{"formula": "NbSiC2", "sg": "P6_3mc, No. 186", "case": "neutral V_{Si} defect, 32-atom cell", "xc": "DFT (PBE)", "remark": "doubtful: the average over energy may be far from the value at the Fermi level itself, and can even change the other way", "near-Fermi-level density of states (DOS, window half-width ≈ 0.4 eV) [states/eV per atom]": 0.387}
{"formula": "HfTiSi4", "sg": "Pm", "xc": "DFT (r2SCAN)", "near-Fermi-level density of states (DOS, window half-width ≈ 0.4 eV) [states/eV per atom]": 0.243}